BaSrZnGe (F-43m); DFT-r2SCAN; density: 4.88 g/cm³; energy above competing phases: 128 meV/atom; cohesive energy: 2.73 eV/atom; states at Fermi level: 0.06 per eV per atom
Sr<sub>7</sub>Mn<sub>4</sub>O<sub>15</sub> (P2<sub>1</sub>/c); r2SCAN+U; density: 5.23 g/cm³; energy above competing phases: -6 meV/atom
FeBeB (Cmcm); DFT-r2SCAN; density: 5.23 g/cm³; energy above competing phases: 46 meV/atom; states at Fermi level: 0.26 per eV per atom
BaLaY<sub>3</sub>Si<sub>3</sub>O<sub>13</sub> (P-3); DFT-r2SCAN; density: 5.00 g/cm³; energy above competing phases: 18 meV/atom; cohesive energy: 6.83 eV/atom
BaAl<sub>4</sub>SnTe<sub>8</sub> (C2); DFT-r2SCAN; density: 4.72 g/cm³; energy above competing phases: 25 meV/atom; cohesive energy: 3.46 eV/atom
Pd<sub>5</sub>Au<sub>2</sub>O<sub>8</sub> (Fdd2); DFT-r2SCAN; density: 8.81 g/cm³; cohesive energy: 3.73 eV/atom
ordered Rb<sub>1.5</sub>K<sub>0.5</sub>LiFeF<sub>6</sub> (Pn-3m); DFT-r2SCAN; density: 3.99 g/cm³; energy above competing phases: 3 meV/atom; cohesive energy: 4.27 eV/atom
Cs4FeRuO6 (C2); r2SCAN+U; density: 5.39 g/cm³; energy above competing phases: 39 meV/atom
MoGeSi (P3212); DFT-r2SCAN; density: 7.70 g/cm³; energy above competing phases: 101 meV/atom; cohesive energy: 4.94 eV/atom
CaPb4Se5 (I4/m); r2SCAN+rVV10; density: 7.38 g/cm³; energy above competing phases: 9 meV/atom; cohesive energy: 3.81 eV/atom
scheelite-type LuVO<sub>4</sub>; r2SCAN+U; density: 7.09 g/cm³; energy above competing phases: 19 meV/atom [expt.: LuVO4 (zircon type, I41/amd): density = 6.23 g/cm³]
IrSn (P-62m); DFT-r2SCAN; density: 12.99 g/cm³; cohesive energy: 5.43 eV/atom; states at Fermi level: 0.19 per eV per atom
Ba<sub>4</sub>Sr<sub>3</sub>LaPt<sub>2</sub> (C2); DFT-r2SCAN; density: 4.60 g/cm³; cohesive energy: 3.34 eV/atom
Ba<sub>3</sub>Bi<sub>4</sub> (Fdd2); r2SCAN+rVV10; density: 7.13 g/cm³; energy above competing phases: 21 meV/atom; cohesive energy: 3.38 eV/atom
HfI<sub>2</sub> (P6<sub>3</sub>/mmc); r2SCAN+D4; density: 7.84 g/cm³; energy above competing phases: 108 meV/atom
TlDySe<sub>2</sub> (R-3m); r2SCAN+rVV10; density: 7.65 g/cm³; energy above competing phases: -58 meV/atom [expt.: density = 7.44 g/cm³ (α-NaFeO2 type, X-ray)]
Y3CO (C2/m); DFT-r2SCAN; density: 5.19 g/cm³; energy above competing phases: 50 meV/atom; cohesive energy: 6.08 eV/atom; states at Fermi level: 0.47 per eV per atom
Rb3PO4 (Pnma); DFT-r2SCAN; density: 3.83 g/cm³; energy above competing phases: -200 meV/atom; cohesive energy: 4.48 eV/atom
low-temperature phase MnBi (P63/mmc); DFT-r2SCAN; density: 9.01 g/cm³; energy above competing phases: -45 meV/atom; cohesive energy: 2.80 eV/atom; states at Fermi level: 0.38 per eV per atom [expt.: density = 9040 kg/m³ (NiAs type)]
W<sub>4</sub>Mo<sub>3</sub>Te<sub>6</sub>S<sub>8</sub> (P-3); r2SCAN+rVV10; density: 7.34 g/cm³; energy above competing phases: 16 meV/atom; cohesive energy: 4.98 eV/atom
RbKNaAlH<sub>2</sub>F<sub>4</sub> (P4<sub>2</sub>/mmc); r2SCAN+rVV10; density: 3.13 g/cm³; energy above competing phases: 18 meV/atom; cohesive energy: 3.93 eV/atom
GdZnPO (R-3m); DFT-r2SCAN; density: 6.59 g/cm³; energy above competing phases: -77 meV/atom
GaVO<sub>4</sub> (P2/c); DFT-r2SCAN; density: 3.45 g/cm³; energy above competing phases: 19 meV/atom; cohesive energy: 5.46 eV/atom
Sc<sub>3</sub>WMo<sub>2</sub>C<sub>6</sub> (Cm); DFT-r2SCAN; density: 7.28 g/cm³; cohesive energy: 6.89 eV/atom; states at Fermi level: 0.403 per eV per atom
dehydroxylated pyrophyllite (Al<sub>2</sub>Si<sub>4</sub>O<sub>11</sub>); r2SCAN+D4; density: 2.61 g/cm³; energy above competing phases: 52 meV/atom
VB<sub>2</sub> (I4<sub>1</sub>/amd); DFT-r2SCAN; density: 5.18 g/cm³; energy above competing phases: 15 meV/atom; cohesive energy: 6.44 eV/atom; states at Fermi level: 0.45 per eV per atom [expt.: VB2 (hexagonal, P6/mmm): density = 5.1 g/cm³ (X-ray), cohesive energy = 6.43 eV per atom (atomization energy from thermochemical data at 298 K)]
LiAuGa2Te4 (I-4); r2SCAN+rVV10; density: 6.04 g/cm³; energy above competing phases: 24 meV/atom; cohesive energy: 3.16 eV/atom
BaKrF<sub>8</sub> (P422); r2SCAN+rVV10; density: 4.42 g/cm³; energy above competing phases: 304 meV/atom; cohesive energy: 1.95 eV/atom
Nb<sub>2</sub>SiTe<sub>4</sub> (P2<sub>1</sub>/c); r2SCAN+rVV10; density: 6.65 g/cm³; energy above competing phases: -30 meV/atom; cohesive energy: 4.62 eV/atom
ZrIBr (Pnnm); DFT-r2SCAN; density: 5.59 g/cm³; energy above competing phases: 28 meV/atom; cohesive energy: 4.00 eV/atom
Hg<sub>2</sub>BiI (I-42d); r2SCAN+rVV10; density: 7.65 g/cm³; energy above competing phases: 177 meV/atom; cohesive energy: 1.37 eV/atom; states at Fermi level: 0.02 per eV per atom
Ga2V3O8 (C2/c); r2SCAN+U; density: 4.98 g/cm³; energy above competing phases: 27 meV/atom